First-principles data

crystal, space group, case, method, remark, mean electron effective mass [electron masses]
NaCuCl2, R-3m, -, PBEsol, -, 0.33
InGaSSe, P3m1, -, PBE+D3(BJ), -, 0.12
PbFBr, P4/nmm, -, PBEsol, -, 0.45
rhombohedral potassium niobate, -, "+2% biaxial strain in the (0001) plane, other dimensions held", SCAN, -, 1.13
Bi2BrICl4, -, "sheet, +1% biaxial strain in its plane", PBE, -, 0.71
Pb2SnTiO6, P4mm, -, PBE, -, 0.54
WMoSe2Te2, P-6m2, "+1.5% biaxial strain in the (0001) plane, other dimensions held", r2SCAN+D3(BJ), doubtful: the gap is so narrow that the bands may be inverted, 0.61
MgHfO3 (magnesium hafnate), Cmce, -, LDA+U, -, 0.56